Computed values

Crystal  Symmetry  Method  Reuss bulk modulus at 300 K by PBEsol [GPa]
Nb₂C  No. 164  PBEsol, Reuss's bound at 300 K  227
NdScNiAs2  P63mc  PBEsol, Reuss's bound at 300 K  102
TbRhIn  No. 189  PBEsol, Reuss's bound at 300 K  105.5
Th₂Pd₃Ge₄  No. 63  PBEsol, Reuss's bound at 300 K  130.5
Pd₃HgTlSe₂  No. 166  PBEsol, Reuss's bound at 300 K  71
PmErIn2  Fm-3m  PBEsol, Reuss's bound at 300 K  60
InGe₃Si₆  No. 119  PBEsol, Reuss's bound at 300 K  75
Ca₃Au₄Zn₂Ga₅  No. 71  PBEsol, Reuss's bound at 300 K  73.5
PrPd2Hg4Tl3  I4/mmm  PBEsol, Reuss's bound at 300 K  62.1
Sc2AlB6  P6/mmm  PBEsol, Reuss's bound at 300 K  189.4
LaB₂C₂  No. 127  PBEsol, Reuss's bound at 300 K  152.6
SnP₃  No. 166  PBEsol, Reuss's bound at 300 K  43.9
AlGe₃Si₆  No. 119  PBEsol, Reuss's bound at 300 K  79
Ti₅ZnBi₃  No. 193  PBEsol, Reuss's bound at 300 K  106.9
LaTcSi3  I4mm  PBEsol, Reuss's bound at 300 K  109
rocksalt NdSe  No. 225  PBEsol, Reuss's bound at 300 K  78.8
Zr2SnC MAX phase  P63/mmc  PBEsol, Reuss's bound at 300 K  135
YRuB₂  No. 62  PBEsol, Reuss's bound at 300 K  189.3
Li2B4O7  I41cd  PBEsol, Reuss's bound at 300 K  32.8
Nd3Bi7  Cmmm  PBEsol, Reuss's bound at 300 K  55
Mo₂PdAl₂B₂  No. 65  PBEsol, Reuss's bound at 300 K  211.7
Zr₅GeSb₃  No. 193  PBEsol, Reuss's bound at 300 K  121.2
YRh2Si2  I4/mmm  PBEsol, Reuss's bound at 300 K  161.3
NbRh₃  No. 221  PBEsol, Reuss's bound at 300 K  273